Compound; Space group; Functional; Formation energy [eV/atom]
In3Ga4V9O24; P-3m1; r2SCAN+U; -2.31
orthorhombic ErHfZnSi2; Pmmn, no. 59; r2SCAN; -0.68